- Li2TaNbO6 (C2), +1% uniaxial strain along [001]: GGA-PBEsol energy relative to the unstrained cell 0.156 meV/atom, uniaxial stress, positive in tension 0.972 GPa
- Rh2Co3Cu3Al8 (Pmm2), +2.25% shear strain between [100] and [010]: PET-OMat-S (machine-learned potential) energy relative to the unstrained cell 2.159 meV/atom, shear stress 2.405 GPa
- NaNbO3 (R3c), +2.4% biaxial strain in the (0001) plane, other dimensions held: WC energy relative to the unstrained cell 11.36 meV/atom, mean in-plane stress, positive in tension 5.833 GPa
- ZnIn2S4 (Fd-3m), -1.6% uniaxial strain along [111]: PET-OMAD-S (machine-learned potential) energy relative to the unstrained cell 1.847 meV/atom, uniaxial stress, positive in tension -1.726 GPa
- ordered Ge0.625Sn0.375 (P3m1), -2% biaxial strain in the (11-20) plane: PET-OMat-S (machine-learned potential) energy relative to the unstrained cell 7.316 meV/atom, mean in-plane stress, positive in tension -2.107 GPa
- tetragonal PbTiO3 (P4mm), -1.2% uniaxial strain along [100]: PET-OMat-S (machine-learned potential) energy relative to the unstrained cell 0.777 meV/atom, uniaxial stress, positive in tension -1.425 GPa
- ordered Mg2Cd0.5Zn0.5As2 (Pm), -0.5% biaxial strain in the (100) plane: PET-OMat-S+D3(BJ) (machine-learned potential) energy relative to the unstrained cell 0.312 meV/atom, mean in-plane stress, positive in tension -0.497 GPa
- Ba4PbSn5O15 (P4/mmm), +2% biaxial strain in the (001) plane: PET-OMAD-S (machine-learned potential) energy relative to the unstrained cell 10.06 meV/atom, mean in-plane stress, positive in tension 5.557 GPa
- ordered Mg0.5Zn0.5O (P4/mmm), -2.25% biaxial strain in the (100) plane: DFT-LDA energy relative to the unstrained cell 12.41 meV/atom, mean in-plane stress, positive in tension -9.099 GPa
- Mg7La intermetallic (P4/mmm), +2% biaxial strain in the (001) plane: DFT-LDA (remark: doubtful: it includes the strain energy of another functional's geometry) energy relative to the unstrained cell 6.945 meV/atom
- titanium zirconium tin oxide Ti2ZrSnO8 (I-4), -1.2% uniaxial strain along [001]: rigid-ion Morse (force field) energy relative to the unstrained cell 0.982 meV/atom, uniaxial stress, positive in tension -2.468 GPa
- Al2In2BiAs2Sb (Pmm2), -2% uniaxial strain along [010]: DFT-LDA energy relative to the unstrained cell 2.551 meV/atom, uniaxial stress, positive in tension -1.382 GPa
- manganese vanadium nitride MnVN2 (R-3m), -3% uniaxial strain along [11-20]: MACE-MPA-0 (machine-learned potential) energy relative to the unstrained cell 4.354 meV/atom, uniaxial stress, positive in tension -5.798 GPa
- ordered Ga0.5Al0.5As (P3m1), -1% biaxial strain in the (0001) plane: GGA-PBEsol energy relative to the unstrained cell 2.457 meV/atom, mean in-plane stress, positive in tension -1.695 GPa
- WSeTe (P63mc), -1.5% biaxial strain in the (0001) plane: PBE+D3(BJ) energy relative to the unstrained cell 6.193 meV/atom, mean in-plane stress, positive in tension -3.100 GPa
- Hg2SSe (P3m1), -2.25% biaxial strain in the (0001) plane: GGA-PBEsol energy relative to the unstrained cell 7.561 meV/atom, mean in-plane stress, positive in tension -1.945 GPa
- lead zirconium titanium oxide Pb3ZrTi2O9 (P4mm), +2.4% uniaxial strain along [001]: MACE-MPA-0 (machine-learned potential) energy relative to the unstrained cell 0.671 meV/atom, uniaxial stress, positive in tension 0.633 GPa
- yttrium lutetium oxide Y3LuO6 (R3), +3.6% biaxial strain in the (0001) plane, other dimensions held: SevenNet-0 (machine-learned potential) energy relative to the unstrained cell 41.88 meV/atom, mean in-plane stress, positive in tension 11.80 GPa
- MnPtNi6 intermetallic (Fm-3m), +2.4% biaxial strain in the (111) plane: SevenNet-0 (machine-learned potential) energy relative to the unstrained cell 12.05 meV/atom, mean in-plane stress, positive in tension 6.619 GPa
- rhombohedral germanium selenide, +2% biaxial strain in the (0001) plane, other dimensions held: rSCAN (remark: doubtful: it relaxed to a cell whose proportions differ from the given one's by over 8%) energy relative to the unstrained cell 7.223 meV/atom, mean in-plane stress, positive in tension 2.319 GPa
- RbGeBrI2 (Cm), +2.4% uniaxial strain along [001]: PET-OMat-S (machine-learned potential) energy relative to the unstrained cell 0.758 meV/atom, uniaxial stress, positive in tension 0.224 GPa
- ruthenium nickel silicide Ru3NiSi4 (Pm), -3.6% biaxial strain in the (100) plane: PET-OMat-S (machine-learned potential) energy relative to the unstrained cell 36.09 meV/atom, mean in-plane stress, positive in tension -12.49 GPa
- ordered Hf0.25Zr0.75S0.5Se1.5 (Pm), +3% uniaxial strain along [010]: GFN1-xTB (tight binding) (remark: doubtful: it relaxed to a cell whose proportions differ from the given one's by over 8%) energy relative to the unstrained cell 4.425 meV/atom, uniaxial stress, positive in tension 1.927 GPa
- lanthanum lead tin oxide La2PbSnO6 (R-3), +2% biaxial strain in the (0001) plane, other dimensions held: MACE-MPA-0+D3(BJ) (machine-learned potential) energy relative to the unstrained cell 10.88 meV/atom, mean in-plane stress, positive in tension 5.153 GPa
- ordered Hf0.5Zr0.5O2 (P21), +3.6% biaxial strain in the (010) plane: SevenNet-l3i5 (machine-learned potential) energy relative to the unstrained cell 25.97 meV/atom, mean in-plane stress, positive in tension 9.534 GPa
- nevskite (BiSe) (P-3m1), -0.8% biaxial strain in the (0001) plane: PBE+D3(BJ) energy relative to the unstrained cell 0.979 meV/atom, mean in-plane stress, positive in tension -0.629 GPa
- 4H-zinc sulfide, -0.8% biaxial strain in the (0001) plane: PET-MAD-S 1.6 (machine-learned potential) energy relative to the unstrained cell 1.207 meV/atom, mean in-plane stress, positive in tension -1.246 GPa
- ordered Si0.5Ge0.25Sn0.25 (P3m1), +2% biaxial strain in the (0001) plane: SevenNet-0 (machine-learned potential) energy relative to the unstrained cell 6.276 meV/atom, mean in-plane stress, positive in tension 1.974 GPa
- ordered In0.75Ga0.25Sb0.25As0.75 (Pm), -2.25% biaxial strain in the (001) plane, other dimensions held: PET-OMat-S (machine-learned potential) energy relative to the unstrained cell 10.78 meV/atom, mean in-plane stress, positive in tension -2.687 GPa
- WMoO6 (P4mm), -1% biaxial strain in the (001) plane: PET-MAD-S 1.6 (machine-learned potential) energy relative to the unstrained cell 3.146 meV/atom, mean in-plane stress, positive in tension -3.551 GPa
- silver antimonide Ag3Sb (P-6m2), +2% biaxial strain in the (0001) plane: AM05 energy relative to the unstrained cell 5.061 meV/atom, mean in-plane stress, positive in tension 2.110 GPa
- Th2S3-type titanium(III) oxide (Pnma), +3% biaxial strain in the (001) plane: GGA-PBE energy relative to the unstrained cell 21.91 meV/atom, mean in-plane stress, positive in tension 12.36 GPa